| Crystal | Case | Theory | Remark | Minimum C–Ti interatomic distance in charge state -2 [Å] | off-center displacement of C (charge state -2) [Å] |
|---|---|---|---|---|---|
| rhombohedral BaTiO3 | C incorporated on the O sublattice | DFT-HSE06 | this charge state isn't settled | 1.87 | 0.08 |